Computed values

Pt₅MgAs [P4/mmm], cell and coordinates from the r²SCAN meta-GGA | HSE06 + Boltzmann transport with a constant mean free path (remark: the same calculation in r2SCAN missed its lab check) | ordinary weak-field Hall coefficient at 295 K (negative if electron-like) (field along a): 4.39 ×10⁻¹⁰ m³/C | ordinary weak-field Hall coefficient at 295 K (negative if electron-like) (field along c): 2.73 ×10⁻¹⁰ m³/C | ordinary weak-field Hall coefficient at 295 K (negative if electron-like) (averaged over directions): 3.83 ×10⁻¹⁰ m³/C
MnP-type WP [Pnma], r²SCAN meta-GGA geometry, axes labelled c, a, b from longest to shortest | LAK + Boltzmann transport with a constant relaxation time (remark: the same calculation in r2SCAN missed its lab check on Hall coefficients for a constant mean free path; so anisotropic that a polycrystal's value can lie far from the mean) | ordinary weak-field Hall coefficient at 295 K (negative if electron-like) (field along a): -1.19 ×10⁻¹⁰ m³/C | ordinary weak-field Hall coefficient at 295 K (negative if electron-like) (field along b): -4.99 ×10⁻¹⁰ m³/C | ordinary weak-field Hall coefficient at 295 K (negative if electron-like) (field along c): 3.31 ×10⁻¹⁰ m³/C | ordinary weak-field Hall coefficient at 295 K (negative if electron-like) (averaged over directions): -0.955 ×10⁻¹⁰ m³/C
In₂Li₃ [R-3m], cell and coordinates from the r²SCAN meta-GGA | HSE06 + Boltzmann transport with a constant relaxation time (remark: the same calculation in r2SCAN missed its lab check on Hall coefficients for a constant mean free path) | ordinary weak-field Hall coefficient at 295 K (negative if electron-like) (field along a): 1.89 ×10⁻¹⁰ m³/C | ordinary weak-field Hall coefficient at 295 K (negative if electron-like) (field along c): 5.00 ×10⁻¹⁰ m³/C | ordinary weak-field Hall coefficient at 295 K (negative if electron-like) (averaged over directions): 2.92 ×10⁻¹⁰ m³/C
Ag₈Ca₃ [Im-3m], cell and coordinates from the r²SCAN meta-GGA | r2SCAN + Boltzmann transport with a constant mean free path (remark: this method missed its lab check; the bands' parts of the mean Hall coefficient nearly cancel, so unequal scattering could change even its sign) | ordinary weak-field Hall coefficient at 295 K (negative if electron-like): -3.67 ×10⁻¹⁰ m³/C